{"compound": "Mo segregated at the Σ3 (112)[1-10] symmetric tilt grain boundary in fcc Rh", "system": "1 solute atom per 0.71 nm²", "method": "r²SCAN", "remark": "not checked against measurements", "E(solute at its as-cleaved free-surface site) − E(solute on a substitutional site in bulk Rh) [eV]": 0.25}